Computed values

rev-vdW-DF2//r2SCAN+rVV10 gives the etch step (*Ge)SiI3 + I(g) → *Ge• + SiI4(g) (I• breaking the last Si-Ge back bond, from the Si side) on (111) surface of germanium with one H atop every top-layer Ge atom (A = 1.25 nm² per surface cell) (remark: r2SCAN+rVV10 missed its lab check on barriers; a barrierless path may exist; its electronic state is in doubt; semilocal DFT tends to lower or remove radicals' barriers) a backward barrier from the adsorbed product state of 1.02 eV.

rev-vdW-DF2//r2SCAN+rVV10 gives the reaction Zr(NEtMe)4 → Zr(NEtMe)3* + NEtMe* (dissociative adsorption) on unpassivated Si(100) with a p(2×2) buckled-dimer reconstruction (lateral cell size 1.18 nm²) (remark: r2SCAN+rVV10 missed its lab check on barriers; a higher saddle may lie on the way; crowded by its periodic images; the saddle covers only a later part of the step; the saddle covers only part of the step) an activation energy of the backward reaction of 0.18 eV.

HISS predicts that a Ge dangling bond with mixed back-bonding (two Si, one Ge) near SiO2-covered relaxed Si0.5Ge0.5(001) (0.9 Å into the Si0.5Ge0.5 from interface 1, total charge 0, reaction: Ge• + NH3 → Ge-NH2 + H) (remark: one path at one site in one model; the bonds that change differ from those named; the released atom ends up bonded, not free; not checked against measurements) has a reverse energy barrier of 0.18 eV.